r²SCAN+rVV10 predicts that the etch step (*O)2SiF2 + NF3(g) → (*O)SiF3 + *ONF2 (NF3 breaking the Si-O back bond) on amorphous SiO2 with a surface F coverage of 4.1 nm⁻² (at the Si that starts bonded to F at 1.56, F at 1.58, O at 1.60 and O at 1.61 Å, whose 1.61 Å bond breaks, 1.45 nm² cell) (remark: one patch of a glass that a learned potential made; one site of one small amorphous model; the surface is metastable, as it has a lower form) has a Si-F distance at the transition state (a bond that the reaction forms) of 1.70 Å, a O-N distance at the transition state (a bond that the reaction forms) of 2.44 Å, a F-N distance at the transition state (a bond that the reaction breaks) of 2.33 Å, a Si-O distance at the transition state (a bond that the reaction breaks) of 1.71 Å and a lower bound on the transition state's imaginary frequency of 231 cm-1.

r²SCAN+rVV10 predicts that the etch step (*Si)GeF3 → *SiF + GeF2(g) (GeF2 leaving; once the site has reacted with 2 F2; Ge in place of the reacting Si atom) on Si(100)-(2×1), with one F on each dimer atom (1.18 nm² cell) has a Si-F distance at the transition state (a bond that the reaction forms) of 2.08 Å, a Ge-F distance at the transition state (a bond that the reaction breaks) of 1.93 Å, a Ge-Si distance at the transition state (a bond that the reaction breaks) of 2.50 Å and a lower bound on the transition state's imaginary frequency of 179 cm-1.

r²SCAN+rVV10 predicts that the etch step (*N)2SiF2 + CHF3(g) → (*N)SiF3 + *N(CHF2) (CHF3 breaking the Si-N back bond; once the site has reacted with 1 HF; the site also has a dative bond to *NH2) on β-Si3N4(0001) with a mixed termination of 6.0 NH2 nm⁻² and 6.0 NH nm⁻² (1.50 nm² cell) has a Si-F distance at the transition state (a bond that the reaction forms) of 1.78 Å, a N-C distance at the transition state (a bond that the reaction forms) of 2.50 Å, a F-C distance at the transition state (a bond that the reaction breaks) of 2.27 Å and a Si-N distance at the transition state (a bond that the reaction breaks) of 1.95 Å.

r²SCAN+rVV10 predicts that the etch step (*Ge)2(*GeH)Si(OH) + HF(g) → (*Ge)2SiF(OH) + *GeH2 (HF breaking the Si-Ge dimer bond) on Si0.5Ge0.5(100), with OH on each dimer's Si and H on its Ge, on alternate sides of the row (at the Si that starts bonded to O at 1.66, Ge at 2.39, Ge at 2.39 and Ge at 2.46 Å, whose 2.46 Å bond breaks, 1.22 nm² cell) (remark: one random arrangement of the alloy) has a Si-F distance at the transition state (a bond that the reaction forms) of 2.15 Å, a Ge-H distance at the transition state (a bond that the reaction forms) of 2.02 Å, a F-H distance at the transition state (a bond that the reaction breaks) of 1.02 Å, a Si-Ge distance at the transition state (a bond that the reaction breaks) of 3.17 Å and a lower bound on the transition state's imaginary frequency of 246 cm-1.